{"compound": "Sb2STe2", "space_group": "C2/m, No. 12", "system": "(010)-oriented surface, 8.3 Å thick film", "method": "HSE", "remark": "doubtful: the cells may differ in a second way, such as a distortion that only some of them made, so their differences needn't come from the stated change", "ionization energy [eV]": 5.39}
{"compound": "CsKBr2", "space_group": "R-3m", "system": "(11-20) surface, 5.0 Å film", "method": "PW91", "ionization energy [eV]": 5.71}